Task: estimate the r2SCAN meta-GGA result for P substituting for N in Na5MoNO4 (space group Cmcm) (1 in 4).
Answer: substitutional energy 0.77 eV

Task: estimate the DFT-LDA result for Se substituting for P in CsNaCuP (space group P21/m) (1 in 8) (remark: doubtful: it includes the strain energy of another functional's geometry).
Answer: substitutional energy -0.48 eV

Task: estimate the PET-OMAD-S (machine-learned potential) result for the point defect Te_{P} (next to 3 Al and 1 In) in In5AlP2As4 (space group P3m1) (sublattice concentration 1/8).
Answer: substitutional energy -0.06 eV

Task: estimate the DFT (PBEsol) result for Ir substituting for Zr in ZrS (space group P4/nmm) (1 in 16).
Answer: substitutional energy 2.39 eV

Q: What does HSE06 hybrid DFT give for the point defect Nb_{Mo} in W2MoTe6 (space group P-6m2) (sublattice concentration 1/4) (remark: doubtful: it includes the strain energy of another functional's geometry)?
A: The substitutional energy is -0.49 eV.

Q: What does SG4 give for the point defect Ce_{Zr} in monoclinic ZrO2 (space group P21/c) (sublattice concentration 1/8)?
A: The substitutional energy is 0.77 eV.

Q: What does r2SCAN+D3(BJ) give for the point defect Br_{Te} (site 2 of 2) in Pt3Se4Te2 (space group R3) (sublattice concentration 1/8)?
A: The substitutional energy is 0.57 eV.

Task: estimate the HSE06 hybrid DFT result for Cd substituting for Sn (next to 6 In and 6 Sn) in In7Sn5 (space group Pmm2) (1 in 15).
Answer: substitutional energy -0.13 eV

Task: estimate the DFT-LDA result for the point defect Mn_{Nb} (site 1 of 2) in Nb3Ni5Sb5 (space group C2) (sublattice concentration 1/6) (remark: doubtful: it includes the strain energy of another functional's geometry).
Answer: substitutional energy 2.08 eV

Q: What does PET-OMAD-S (machine-learned potential) give for the point defect Mg_{Ti} (site 2 of 2) in D024 TiPd3 (space group P63/mmc) (sublattice concentration 1/12)?
A: The substitutional energy is 0.20 eV.

Q: What does MACE-MPA-0 (machine-learned potential) give for the point defect Li_{Pd} in TiPd2 (space group I4/mmm) (sublattice concentration 1/18)?
A: The substitutional energy is 0.49 eV.

Q: What does HSE06 hybrid DFT give for the point defect Al_{Co} in CoNiB (space group Fdd2) (sublattice concentration 1/8) (remark: doubtful: it includes the strain energy of another functional's geometry)?
A: The substitutional energy is -0.87 eV.